Computed values

We ran PBEsol with spin–orbit coupling on Au2HfIn (space group Fm-3m) and found that its superconducting temperature at other mu star (0.10) is 0.85 K and its superconducting temperature at other mu star (0.16) is 0.26 K.
We ran r²SCAN on TiNiIr (space group P6₃/mmc) and found that its superconducting temperature at other mu star (0.10) is 0.82 K and its superconducting temperature at other mu star (0.16) is 0.11 K.
We ran r²SCAN on YNiAl₄ (space group Cmcm) and found that its superconducting temperature at other mu star (0.10) is 0.25 K and its superconducting temperature at other mu star (0.16) is 0.00 K.
When Y₂NiCu (space group Amm2) is calculated with r²SCAN, the superconducting temperature at other mu star (0.10) is 0.11 K and the superconducting temperature at other mu star (0.16) is 0.00 K.